DFT results

Formula	Symmetry	Method	ΔH_mix relative to Ni3Si4 (R-3m) and Ni3Ge4 (R-3m) [meV atom⁻¹]
monoclinic Ni3SiGe3	Cm, monoclinic	PET-OMat-S (machine-learned potential)	-3.407